DFT results

crystal; symmetry; system; theory; remark; result
TiSi; No. 62; interstitial C (C_i) diffusion, along [010], the fastest diffusion direction; r2SCAN + harmonic transition-state theory; "not checked against measurements; reaching this path from the most stable site may cost more"; "log10 of the diffusion coefficient in m²/s at 100 °C -26.9; log10 of the diffusion coefficient in m²/s at 400 °C -17.9; log10 of the diffusion coefficient in m²/s at 800 °C -13.7; apparent activation energy of the diffusion coefficient at 400 °C 1.50 eV; log₁₀ of the diffusivity prefactor in m²/s at 400 °C -6.7"
TaN; No. 187; interstitial O (O_i) diffusion, direction of minimum diffusivity, lying in the (001) plane; r2SCAN + harmonic transition-state theory; "not checked against measurements; a lower path may have been missed; most of the impurity would be trapped at vacancies, so a measured diffusivity would be lower"; "log10 of the diffusion coefficient in m²/s at 100 °C -73.3; log10 of the diffusion coefficient in m²/s at 400 °C -43.1; log10 of the diffusion coefficient in m²/s at 800 °C -29.1; apparent activation energy of the diffusion coefficient at 400 °C 5.02 eV; log₁₀ of the diffusivity prefactor in m²/s at 400 °C -5.6"
TiSi2; No. 70; interstitial P (P_i) diffusion, in its equilibrium configuration P kicks out a host Si and occupies its site, along the fastest diffusion direction [100], axes chosen with a shortest and c longest; RPBE + harmonic transition-state theory on rescaled r2SCAN geometries and vibrations; "not checked against measurements; a lower, broken-up form of the interstitial isn't counted; one saddle of the network is mostly a move of host atoms, with an assumed prefactor; an unconverged hop may be higher; the path seems to pass a lower site, so the real barrier is higher; most of the impurity would be trapped at vacancies, so a measured diffusivity would be lower"; "log10 of the diffusion coefficient in m²/s at 100 °C -9.7; log10 of the diffusion coefficient in m²/s at 400 °C -9.1; log10 of the diffusion coefficient in m²/s at 800 °C -8.8; apparent activation energy of the diffusion coefficient at 400 °C 0.09 eV; log₁₀ of the diffusivity prefactor in m²/s at 400 °C -8.4"
RuAl; Pm-3m; H migration by the interstitial mechanism, no tunneling; r2SCAN + harmonic transition-state theory; not checked against measurements; "log10 of the diffusion coefficient in m²/s at 100 °C -8.7; log10 of the diffusion coefficient in m²/s at 400 °C -7.8; log10 of the diffusion coefficient in m²/s at 800 °C -7.3; apparent activation energy of the diffusion coefficient at 400 °C 0.15 eV; log₁₀ of the diffusivity prefactor in m²/s at 400 °C -6.6"
RuO2; No. 136; interstitial H (H_i) diffusion, slowest diffusion direction, in the (001) plane, tunneling neglected; r2SCAN + harmonic transition-state theory; "not checked against measurements; run without spin, though r2SCAN would give the crystal moments"; "log10 of the diffusion coefficient in m²/s at 100 °C -23.0; log10 of the diffusion coefficient in m²/s at 400 °C -15.5; log10 of the diffusion coefficient in m²/s at 800 °C -11.9; apparent activation energy of the diffusion coefficient at 400 °C 1.26 eV; log₁₀ of the diffusivity prefactor in m²/s at 400 °C -6.0"
NiSi; No. 62; interstitial Cl (Cl_i) diffusion, at rest Cl takes a site of Si and pushes that atom out, in the slowest direction, along [100]; r2SCAN+rVV10 + harmonic transition-state theory on rescaled r2SCAN geometries and vibrations; "not checked against measurements; the small cell strains the interstitial, raising its energy; the small cell strains the saddle, raising its energy; one saddle of the network is mostly a move of host atoms, with an assumed prefactor; an unconverged hop may be higher; a lower path may have been missed; most of the impurity would be trapped at vacancies, so a measured diffusivity would be lower; reaching this path from the most stable site may cost more"; "log10 of the diffusion coefficient in m²/s at 100 °C -29.3; log10 of the diffusion coefficient in m²/s at 400 °C -19.3; log10 of the diffusion coefficient in m²/s at 800 °C -14.7; apparent activation energy of the diffusion coefficient at 400 °C 1.65 eV; log₁₀ of the diffusivity prefactor in m²/s at 400 °C -7.0"
ZrN; No. 225; interstitial Cl (Cl_i) diffusion, stable configuration: substitutional Cl on the N sublattice plus the ejected N atom; r2SCAN + harmonic transition-state theory; "not checked against measurements; the small cell strains the interstitial, raising its energy; the small cell strains the saddle, raising its energy; most of the impurity would be trapped at vacancies, so a measured diffusivity would be lower"; "log10 of the diffusion coefficient in m²/s at 100 °C -37.0; log10 of the diffusion coefficient in m²/s at 400 °C -23.7; log10 of the diffusion coefficient in m²/s at 800 °C -17.5; apparent activation energy of the diffusion coefficient at 400 °C 2.21 eV; log₁₀ of the diffusivity prefactor in m²/s at 400 °C -7.1"
Rh; No. 225; interstitial N (N_i) diffusion; r2SCAN + harmonic transition-state theory; this method missed its lab check on diffusivities; "log10 of the diffusion coefficient in m²/s at 100 °C -23.0; log10 of the diffusion coefficient in m²/s at 400 °C -15.5; log10 of the diffusion coefficient in m²/s at 800 °C -12.1; apparent activation energy of the diffusion coefficient at 400 °C 1.23 eV; log₁₀ of the diffusivity prefactor in m²/s at 400 °C -6.3"
Ni2Si; Pnma; C migration by the interstitial mechanism, in the slowest direction, along [100]; r2SCAN+rVV10 + harmonic transition-state theory on rescaled r2SCAN geometries and vibrations; not checked against measurements; "log10 of the diffusion coefficient in m²/s at 100 °C -25.6; log10 of the diffusion coefficient in m²/s at 400 °C -16.7; log10 of the diffusion coefficient in m²/s at 800 °C -12.6; apparent activation energy of the diffusion coefficient at 400 °C 1.47 eV; log₁₀ of the diffusivity prefactor in m²/s at 400 °C -5.7"
W; No. 229; interstitial C (C_i) diffusion; PBEsol + harmonic transition-state theory on rescaled r2SCAN geometries and vibrations; the same calculation in r2SCAN missed its lab check on diffusivities; "log10 of the diffusion coefficient in m²/s at 100 °C -27.0; log10 of the diffusion coefficient in m²/s at 400 °C -17.9; log10 of the diffusion coefficient in m²/s at 800 °C -13.7; apparent activation energy of the diffusion coefficient at 400 °C 1.51 eV; log₁₀ of the diffusivity prefactor in m²/s at 400 °C -6.6"
TiC; No. 225; interstitial B (B_i) diffusion; r2SCAN+rVV10 + harmonic transition-state theory on rescaled r2SCAN geometries and vibrations; "not checked against measurements; most of the impurity would be trapped at vacancies, so a measured diffusivity would be lower"; "log10 of the diffusion coefficient in m²/s at 100 °C -24.5; log10 of the diffusion coefficient in m²/s at 400 °C -16.4; log10 of the diffusion coefficient in m²/s at 800 °C -12.7; apparent activation energy of the diffusion coefficient at 400 °C 1.34 eV; log₁₀ of the diffusivity prefactor in m²/s at 400 °C -6.3"
Mo; No. 229; interstitial He (He_i) diffusion; r2SCAN+rVV10 + harmonic transition-state theory on rescaled r2SCAN geometries and vibrations; "not checked against measurements; rough, as the barrier is comparable to kT; most of the impurity would be trapped at vacancies, so a measured diffusivity would be lower"; "log10 of the diffusion coefficient in m²/s at 100 °C -8.3; log10 of the diffusion coefficient in m²/s at 400 °C -7.8; log10 of the diffusion coefficient in m²/s at 800 °C -7.5; apparent activation energy of the diffusion coefficient at 400 °C 0.08 eV; log₁₀ of the diffusivity prefactor in m²/s at 400 °C -7.2"
Pt; Fm-3m; N migration by the interstitial mechanism; r2SCAN+rVV10 + harmonic transition-state theory on rescaled r2SCAN geometries and vibrations; "the same calculation in r2SCAN missed its lab check on diffusivities; run without spin, though r2SCAN would give the crystal moments"; "log10 of the diffusion coefficient in m²/s at 100 °C -30.6; log10 of the diffusion coefficient in m²/s at 400 °C -19.7; log10 of the diffusion coefficient in m²/s at 800 °C -14.6; apparent activation energy of the diffusion coefficient at 400 °C 1.81 eV; log₁₀ of the diffusivity prefactor in m²/s at 400 °C -6.2"
Ru; No. 194; interstitial F (F_i) diffusion, along [001], the fastest diffusion direction; r2SCAN+rVV10 + harmonic transition-state theory on rescaled r2SCAN geometries and vibrations; "not checked against measurements; most of the impurity would be trapped at vacancies, so a measured diffusivity would be lower; reaching this path from the most stable site may cost more"; "log10 of the diffusion coefficient in m²/s at 100 °C -14.1; log10 of the diffusion coefficient in m²/s at 400 °C -10.8; log10 of the diffusion coefficient in m²/s at 800 °C -9.2; apparent activation energy of the diffusion coefficient at 400 °C 0.55 eV; log₁₀ of the diffusivity prefactor in m²/s at 400 °C -6.7"
TiAl3; No. 139; interstitial H (H_i) diffusion, quantum tunneling not included, direction of highest diffusivity, lying in the (001) plane; PBEsol + harmonic transition-state theory on rescaled r2SCAN geometries and vibrations; not checked against measurements; "log10 of the diffusion coefficient in m²/s at 100 °C -12.5; log10 of the diffusion coefficient in m²/s at 400 °C -9.6; log10 of the diffusion coefficient in m²/s at 800 °C -8.4; apparent activation energy of the diffusion coefficient at 400 °C 0.46 eV; log₁₀ of the diffusivity prefactor in m²/s at 400 °C -6.2"
Pd; No. 225; interstitial N (N_i) diffusion; r2SCAN + harmonic transition-state theory; "this method missed its lab check on diffusivities; run without spin, though r2SCAN would give the crystal moments"; "log10 of the diffusion coefficient in m²/s at 100 °C -19.7; log10 of the diffusion coefficient in m²/s at 400 °C -13.9; log10 of the diffusion coefficient in m²/s at 800 °C -11.2; apparent activation energy of the diffusion coefficient at 400 °C 0.97 eV; log₁₀ of the diffusivity prefactor in m²/s at 400 °C -6.6"
RhAl; Pm-3m; N migration by the interstitial mechanism; r2SCAN + harmonic transition-state theory; "not checked against measurements; most of the impurity would be trapped at vacancies, so a measured diffusivity would be lower"; "log10 of the diffusion coefficient in m²/s at 100 °C -9.1; log10 of the diffusion coefficient in m²/s at 400 °C -8.1; log10 of the diffusion coefficient in m²/s at 800 °C -7.7; apparent activation energy of the diffusion coefficient at 400 °C 0.16 eV; log₁₀ of the diffusivity prefactor in m²/s at 400 °C -7.0"
Al3Sc; No. 221; interstitial Cl (Cl_i) diffusion; RPBE + harmonic transition-state theory on rescaled r2SCAN geometries and vibrations; "not checked against measurements; most of the impurity would be trapped at vacancies, so a measured diffusivity would be lower"; "log10 of the diffusion coefficient in m²/s at 100 °C -13.8; log10 of the diffusion coefficient in m²/s at 400 °C -10.9; log10 of the diffusion coefficient in m²/s at 800 °C -9.6; apparent activation energy of the diffusion coefficient at 400 °C 0.48 eV; log₁₀ of the diffusivity prefactor in m²/s at 400 °C -7.3"
Pd2Si; No. 189; interstitial F (F_i) diffusion, direction of minimum diffusivity, lying in the (001) plane; PBEsol + harmonic transition-state theory on rescaled r2SCAN geometries and vibrations; not checked against measurements; "log10 of the diffusion coefficient in m²/s at 100 °C -34.5; log10 of the diffusion coefficient in m²/s at 400 °C -22.2; log10 of the diffusion coefficient in m²/s at 800 °C -16.4; apparent activation energy of the diffusion coefficient at 400 °C 2.05 eV; log₁₀ of the diffusivity prefactor in m²/s at 400 °C -6.8"
Ir; No. 225; interstitial B (B_i) diffusion; r2SCAN + harmonic transition-state theory; this method missed its lab check on diffusivities; "log10 of the diffusion coefficient in m²/s at 100 °C -37.9; log10 of the diffusion coefficient in m²/s at 400 °C -23.7; log10 of the diffusion coefficient in m²/s at 800 °C -17.1; apparent activation energy of the diffusion coefficient at 400 °C 2.36 eV; log₁₀ of the diffusivity prefactor in m²/s at 400 °C -6.0"
NbAl3; No. 139; interstitial F (F_i) diffusion, along [001], the slowest diffusion direction; RPBE + harmonic transition-state theory on rescaled r2SCAN geometries and vibrations; "not checked against measurements; a lower path may have been missed; the barrier differs much at the rougher settings that chose the path"; "log10 of the diffusion coefficient in m²/s at 100 °C -19.7; log10 of the diffusion coefficient in m²/s at 400 °C -13.8; log10 of the diffusion coefficient in m²/s at 800 °C -11.0; apparent activation energy of the diffusion coefficient at 400 °C 0.99 eV; log₁₀ of the diffusivity prefactor in m²/s at 400 °C -6.4"
TaB2; P6/mmm; H migration by the interstitial mechanism, no tunneling, in the fastest direction, within the (001) plane; PBEsol + harmonic transition-state theory on rescaled r2SCAN geometries and vibrations; "not checked against measurements; the real crystal is probably full of vacancies, unlike this ideal one; most of the impurity would be trapped at vacancies, so a measured diffusivity would be lower"; "log10 of the diffusion coefficient in m²/s at 100 °C -12.5; log10 of the diffusion coefficient in m²/s at 400 °C -9.8; log10 of the diffusion coefficient in m²/s at 800 °C -8.6; apparent activation energy of the diffusion coefficient at 400 °C 0.44 eV; log₁₀ of the diffusivity prefactor in m²/s at 400 °C -6.5"
an extra Cl atom in amorphous TaN; -; mean over cells, no tunneling; r2SCAN + harmonic transition-state theory; "not checked against measurements; an unconverged hop may be higher; a most stable site has a host atom moved to another place, and a lower one may have been missed; the glass itself settled at a site, which makes this unsure; the glass itself settled at a saddle, which makes this unsure; mostly host atoms move at a saddle, so the prefactor is poor; leaves out a cell with no converged saddle; for H in metallic glasses such barriers are mostly above the measured ones; a learned potential made the glass; may be off by several orders of magnitude"; "log10 of the diffusion coefficient in m²/s at 25 °C -85.7; log10 of the diffusion coefficient in m²/s at 100 °C -69.9; log10 of the diffusion coefficient in m²/s at 400 °C -41.8"
TiN; No. 225; interstitial He (He_i) diffusion; r2SCAN + harmonic transition-state theory; "not checked against measurements; most of the impurity would be trapped at vacancies, so a measured diffusivity would be lower"; "log10 of the diffusion coefficient in m²/s at 100 °C -17.0; log10 of the diffusion coefficient in m²/s at 400 °C -12.2; log10 of the diffusion coefficient in m²/s at 800 °C -9.9; apparent activation energy of the diffusion coefficient at 400 °C 0.81 eV; log₁₀ of the diffusivity prefactor in m²/s at 400 °C -6.1"